DFT results

r2SCAN meta-GGA run on Ga₂₇Ge₁₆Se₁₆Te₄₁ glass (remark: a learned potential made the glass) finished: static dielectric constant = 16.2
a learned potential run on amorphous As37Ge11.5Sb10Se41.5 finished: density (d) = 4.563 g/cm^3, atomic density (N) = 33.92 atoms/nm³, mean coordination number (MCN) = 2.738
r2SCAN with HSE06's shift run on As₂₃Ge₅Se₇₂ glass (remark: a learned potential made the glass) finished: n(1550 nm) = 2.698
r2SCAN+rVV10 run on amorphous Sn70Ga16Hf14 oxide (remark: a learned potential made the glass) finished: mass per unit volume = 6.831 g/cm^3, tensile modulus = 134 GPa, average coordination number of the cations = 5.77, bond length (mean) = 2.051 Å, ΔE_form = -2.05 eV per atom
r2SCAN meta-GGA run on amorphous Zr40Si30Y30 oxide (remark: a learned potential made the glass) finished: static dielectric constant = 14.8
r2SCAN+rVV10 run on Si₀.₈Mg₀.₂O₁.₈ glass (remark: a learned potential made the glass) finished: mass per unit volume = 2.401 g/cm^3, tensile modulus = 69.6 GPa, average coordination number of the cations = 4.06, bond length (mean) = 1.702 Å, ΔE_form = -2.96 eV per atom
r2SCAN+rVV10 run on Ga₁₇Ge₄₅Se₂₆Te₁₂ glass (remark: a learned potential made the glass) finished: mass per unit volume = 5.117 g/cm^3, tensile modulus = 48.0 GPa, average CN = 3.42, bond length (mean) = 2.515 Å, ΔE_form = -0.129 eV per atom
r2SCAN with HSE06's shift run on Al₂O₃-HfO₂-TiO₂ glass (32.4 mol% HfO₂ and 26.8 mol% TiO₂, balance Al₂O₃) (remark: a learned potential made the glass) finished: calculated optical gap E_opt from Tauc extrapolation = 4.36 eV, n(633 nm) = 1.944